{"formula": "ClCsHK", "sg": "P4mm, no. 99", "xc": "SevenNet-l3i5 (machine-learned potential)", "c44 [GPa]": 5.91, "Poisson's ratio (Voigt–Reuss–Hill average)": 0.280, "longitudinal wave velocity of the polycrystalline aggregate [km s⁻¹]": 3.217, "polycrystalline transverse sound velocity [km s⁻¹]": 1.779, "Debye temperature (elastic) [K]": 182.0}
{"formula": "C₂HfVW", "sg": "R3m, no. 160", "xc": "PET-OMat-S (machine-learned potential)", "c44 [GPa]": 119.1, "Poisson's ratio (Voigt–Reuss–Hill average)": 0.265, "longitudinal wave velocity of the polycrystalline aggregate [km s⁻¹]": 5.818, "polycrystalline transverse sound velocity [km s⁻¹]": 3.291, "Debye temperature (elastic) [K]": 474.5}